r2SCAN gives orthorhombic RhNi3 (Pmmn, no. 59) a net magnetic moment μ of 0.87 Bohr magnetons per atom.

vdW-DF-C09 predicts that tetragonal Ba2IrCuO6 (I4/m, no. 87) ((100) biaxial strain, ε = +3%) (remark: doubtful: a missing or small moment may come from starting with too little spin, or none) has a net magnetic moment μ of 0.00 Bohr magnetons per atom.